Within CCSD(T)//ωB97X-D3(BJ), gaseous ReF5 (name: rhenium pentafluoride) (remark: not checked against measurements) is found to have an adiabatic ionisation energy of 10.40 eV, a vertical electron affinity (VEA) of 2.19 eV, an EA_adiab of 3.43 eV and a VDE (anion) of 4.21 eV. Within r2SCAN meta-GGA, a Cu-on-Zr substitution in ferroelectric orthorhombic zirconium(IV) oxide (remark: the spin is unsure) is found to have a local magnetic moment on the Cu atom in charge state +4, within its PAW sphere of 0.11 μB, a local magnetic moment on the Cu atom in charge state +1, within its PAW sphere of 0.91 μB, a local magnetic moment on the Cu atom in charge state -1, within its PAW sphere of 0.92 μB and a local magnetic moment on the Cu atom in charge state -2, within its PAW sphere of 0.67 μB. A Si atom (bonded to 3 Si at 2.31 to 2.33 Å; 0.0 Å from the defect's centre; 0.6 Å into the Si from the Si/SiO2 interface at the channel's lower face) at a Si dangling bond (backed by three Si, a centre of the Pb family) (charge -1; 0.6 Å into the Si from the Si/SiO2 interface at the channel's lower face) in a stack of HfO$_2$/SiO$_2$ bilayer on (110) silicon was studied in r2SCAN ΔSCF on HSE06 geometries (remark: atoms' shifts narrowly missed their lab check; one small model of the interface; the frozen core made Si's shifts 12% too large in test molecules), where its Si 2p CLS vs. the average BE inside defect-free Si equals -1.69 eV. an adlayer of CH3C on Ru(10-11) (0.93 nm² cell) was studied in r2SCAN+rVV10//rev-vdW-DF2 (remark: a forced packing, past saturation), where its average formation energy per adsorbed species at 11.9 per square nanometre, relative to CH$_4$ and H$_2$ in the gas phase equals 1.79 eV.